Computed values

## Na₂PaIrO₆ in #12, 193Ir Mössbauer spectrum
DFT (r2SCAN) results
electric quadrupole splitting at the iridium nucleus: -2.29 mm/s
EFG Vzz (Ir): -13.0 ×10²¹ V/m²
Ir quadrupolar asymmetry parameter ηQ: 0.96

## La₂Fe₉Al in #65
r2SCAN + SOC results
magnetic anisotropy constant K: 1.25 MJ/m³
magnetocrystalline energy: 0.17 meV per magnetic atom
anisotropy field Ba: 2.5 T
magnetic hardness parameter √(K/(μ₀M_s²)): 0.99
theoretical maximum energy product: 321 kJ/m³

## β-TaON, O_N, in the growth limit that most favours this defect
r2SCAN with HSE06 band edges results
remark: further charges may be stable
formation energy at the VBM for charge state 0: 0.48 eV

## ZnGa₂O₄ spinel, Oᵢ, in the growth limit that most favours this defect
r2SCAN with HSE06 band edges results
formation energy at the VBM for charge state +3: 1.83 eV

## Sr₂SnS₃F₂ in #62, holes
HSE06 + SOC results
S (900 K, doping 1e+18 cm⁻³): 781 μV K⁻¹
S (900 K, doping 1e+19 cm⁻³): 583 μV K⁻¹
S (900 K, doping 1e+20 cm⁻³): 386 μV K⁻¹
S (900 K, doping 1e+21 cm⁻³): 200 μV K⁻¹

## PuSb in #123
r2SCAN+rVV10 results
density of states at the Fermi level with spin-orbit coupling: 1.97 per eV per atom

## hexagonal La₂O₃, W_La
r2SCAN with HSE06 band edges results
remark: further charges may be stable
300 K emission peak width (FWHM) for capture of a VBM hole by the +2 charge state: 0.67 eV

## Sb₄SiTe₇ in #164
r2SCAN + SOC results
remark: The undoped crystal's own electrons and holes change the coefficient by 10 μV/K or more up to 10¹⁸ per cm³ at 300 K, up to 10¹⁹ at 600 K and up to 10²⁰ at 900 K, and the second set's often at heavier doping and lower temperature too. Those values hang on the gap, and on giving electrons and holes the same relaxation time. r2SCAN usually makes a gap too narrow. HSE06 gives these bands a gap of 0.08 eV
intrinsic a-axis conductivity normalised by the relaxation time τ at 900 K: 7.1 ×10¹⁸ per Ω m s
undoped electrical conductivity over relaxation time along the c axis at 600 K: 0.90 ×10¹⁸ per Ω m s